1. tetragonal La2PSe [#123]: LDA heat of formation -1.86 eV/atom
2. FeSi-type RuGe: r2SCAN heat of formation -0.27 eV/atom
3. rhombohedral HfBaF6 [#166]: RPA@r2SCAN heat of formation -4.05 eV/atom
4. LaNi2Si [R-3m]: r2SCAN heat of formation -0.66 eV/atom
5. trigonal MoZr2C2N [#164]: AM05 (remark: doubtful: it includes the strain energy of another functional's geometry) heat of formation -0.94 eV/atom
6. trigonal Zn3CdBe4Te8 [#156]: PBEsol heat of formation -0.32 eV/atom
7. tetragonal AuLa2CaSr [#123]: optB86b-vdW (remark: doubtful: it includes the strain energy of another functional's geometry) heat of formation -0.16 eV/atom
8. In3Ga3As4Sb2 [P3m1]: r2SCAN heat of formation -0.31 eV/atom
9. hexagonal GaZnMo4C2 [#187]: optB88-vdW (remark: doubtful: it includes the strain energy of another functional's geometry) heat of formation -0.08 eV/atom
10. tetragonal Ti2Ba3O6 [#139]: MS-B86bl (remark: doubtful: it includes the strain energy of another functional's geometry) heat of formation -2.75 eV/atom
11. monoclinic GeSiC [#8]: PBEsol heat of formation 0.35 eV/atom
12. hexagonal In2Ag3Ge [#191]: OFR2 heat of formation 0.15 eV/atom
13. rhombohedral AlGaTe3 [#161]: MS-PBEl heat of formation -0.25 eV/atom
14. monoclinic Pb5Se7 [#12]: LDA (remark: doubtful: it includes the strain energy of another functional's geometry) heat of formation -0.28 eV/atom
15. In2Rh3S2 shandite: vdW-DF3-opt1 (remark: doubtful: it includes the strain energy of another functional's geometry) heat of formation -0.59 eV/atom
16. tetragonal PtTa [#129]: PET-OMAD-S (machine-learned potential) heat of formation -0.62 eV/atom
17. monoclinic Zr2HfS6 [#12]: mBEEF (remark: doubtful: it includes the strain energy of another functional's geometry) heat of formation -1.72 eV/atom
18. monoclinic SnPbZnMgTe4 [#10]: LDA (remark: doubtful: it includes the strain energy of another functional's geometry) heat of formation -0.35 eV/atom
19. trigonal Ga2AgAu2 [#164]: HSE06 (remark: doubtful: it relaxed to a cell whose proportions differ from the given one's by over 8%) heat of formation -0.16 eV/atom
20. hexagonal Al7Sb [#187]: LDA heat of formation 0.12 eV/atom
21. VIrCo [P63/mmc]: r2SCAN heat of formation -0.34 eV/atom
22. Pb2BeS3 [Immm]: mBEEF (remark: doubtful: it includes the strain energy of another functional's geometry) heat of formation -0.37 eV/atom
23. trigonal SnPb5Se3Te3 [#156]: PET-MAD-S 1.6 (machine-learned potential) heat of formation -0.55 eV/atom
24. CdZn2PBr3 [Pm]: HSE06 heat of formation -0.81 eV/atom